Calculations on SrZnNF (space group No. 129) with TPSS yield a mean electron effective mass of 0.28 m_e. With DFT (PBE), we obtain for Ga3Ni2 (space group P-3m1) (on the lattice of Al3Ni2) a resistivity times mean free path, ρλ (along c) of 18.22 10⁻¹⁶ Ω m². With DFT (PBEsol), we obtain for WReS6 (space group No. 83) a computed band gap of 0.0 eV. Calculations on CrCdSTe (space group No. 156) with DFT (PBEsol) yield a density of states within about 0.2 eV of the Fermi level of 0.553 states/eV per atom, a mean Fermi velocity of 3.481 10⁵ m/s, a spin polarisation near the Fermi level of 1.54 % and a largest spin moment on one atom of 3.179 μB. With DFT (r2SCAN), we obtain for hafnium titanate (HfTiO4) (space group No. 14) (remark: without LO-TO splitting) a highest zone-center phonon frequency of 808 cm-1. Calculations on InTaSe4 (space group No. 65) with DFT (PBEsol) yield a formation energy of -0.4 eV/atom. With HSE06@PBE, we obtain for CdZn3STe3 (space group Pm) a computed band gap of 1.5 eV. With rigid-ion Morse (force field), we obtain for cubic perovskite barium metatitanate (uniaxial [111] strain of -1.2%) an energy relative to the unstrained cell of 1.806 meV/atom and a uniaxial stress, positive in tension of -3.771 GPa.